Q: What does optB88-vdW give for Re2SeTa2Te7 in No. 156?
A: The DOS near E_F (about ±0.4 eV) is 0.683 states/eV per atom.

Q: What does PBEsol give for CsRbAg2F6 in P4/mmm (P4/mmm order with 67% unlike pairs) (remark: doubtful: the cells may differ in a second way, such as a distortion that only some of them made, so their differences needn't come from the stated change)?
A: The DOS near E_F (about ±0.4 eV) is 0.274 states/eV per atom and the energy relative to the ordered I422 structure is -0.016 meV/atom.

Q: What does PBE give for Rh2Ni3Al10 in P4/mmm (+1.5% biaxial strain in the (001) plane)?
A: The DOS near E_F (about ±0.4 eV) is 0.421 states/eV per atom, the total energy per atom referenced to zero strain is 4.560 meV/atom and the average in-plane stress (tensile positive) is 3.134 GPa.

Q: What does PBE give for TaNbW2 intermetallic in No. 12 (ordered C2/m structure with 44% unlike-atom pairs)?
A: The DOS near E_F (about ±0.4 eV) is 0.718 states/eV per atom and the energy relative to the ordered P2/m structure is -3.344 meV/atom.